DFT results

Within linear response in r2SCAN, Ru3Pt (P-6m2) is found to have an EPC constant λ calculated with r2SCAN of 0.41.
Ti6N5 (C2/m) was studied in linear response in r2SCAN, where its EPC constant λ calculated with r2SCAN equals 0.50.